DFT results

1. a-InGaZnO$_{4}$ obtained at a quenching rate of 3 K ps⁻¹, O atom (bonded to 2 Ga and 1 Zn at 1.83 to 1.90 Å), melt-quench model no. 5, without defects: r2SCAN with semicore states (remark: such values missed their lab check; a learned potential made the glass) ¹⁷O quadrupolar coupling constant C_Q 4.95 MHz